{"formula": "V2NdK3O8", "sg": "P21/m, #11", "xc": "r2SCAN meta-GGA", "energy of formation [eV/atom]": -2.79}
{"formula": "Th2HfO6", "sg": "Immm", "xc": "r2SCAN+rVV10", "shear modulus [GPa]": 89, "Young's modulus [GPa]": 236}
{"formula": "Ta2MgSrBa2O9", "sg": "P63/mmc, #194", "xc": "HSE06 hybrid DFT", "calculated least direct gap [eV]": 5.01}
{"formula": "half-Heusler SnNiHf", "xc": "r2SCAN+rVV10", "bulk modulus [GPa]": 142}
{"formula": "Ta4Mg9Li10O24", "sg": "P1, #1", "xc": "r2SCAN meta-GGA", "volume [Å³/atom]": 9.5}
{"formula": "Au11AgCu10Pd2(103)", "sg": "P4mm, #99", "xc": "r2SCAN meta-GGA", "surface energy [J/m2]": 1.16}
{"formula": "Mg3Al4As6S8Br2", "sg": "P-3m1", "xc": "r2SCAN+rVV10", "calculated band gap [eV]": 1.69}
{"formula": "Au3W8Ti4", "sg": "I4mm, #107", "xc": "r2SCAN meta-GGA", "energy of formation [eV/atom]": -0.18}